Q: What does GGA-PBEsol give for monoclinic ordered W0.25Mo0.75S0.75Te1.25 [Pm] (-1.6% biaxial strain in the (001) plane) (remark: doubtful)?
A: The mean electron mass is 0.55 m_e.

Q: What does GGA-PBEsol give for monoclinic GaSc2Y3N6 [P2/m] (remark: doubtful: the gap is so narrow that the bands may be inverted)?
A: The mean electron mass is 0.20 m_e.

Task: estimate the LDA result for orthorhombic CaRbBr2I [Pmma].
Answer: mean electron mass 0.33 m_e

Task: estimate the r2SCAN+rVV10 result for tetragonal BaGeF4 [P4/nmm].
Answer: mean electron mass 0.68 m_e

Q: What does WC give for Y2ScAlO6 [P-6m2] (at 9 GPa)?
A: The mean electron mass is 0.85 m_e.

Q: What does GGA-PBEsol give for orthorhombic TaCa2ScO6 [Pmm2] (remark: doubtful)?
A: The mean electron mass is 0.79 m_e.

Task: estimate the GGA-PBE result for tetragonal InKTe2 [I4/mcm].
Answer: mean electron mass 0.29 m_e

Task: estimate the LDA result for tetragonal WCaBa2O6 [I4/m] (-3% biaxial strain in the (110) plane) (remark: doubtful).
Answer: mean electron mass 0.77 m_e